ordered In₀.₅Ga₀.₅Te (space group I4/mcm), under uniaxial strain of -1% in the [100] direction / Hartree-Fock+SOC / atomic volume: 38.3 Å³/atom
HfTiMoCo (space group P4mm) / optB88-vdW / atomic volume: 15.8 Å³/atom